Computed values

TiAl3Cu (Cm) by EAM (force field) (remark: doubtful: the cell and its end members may not have kept one structure) -> energy of mixing from TiCu4 and TiAl4 in the I4/m structure -61.94 meV/atom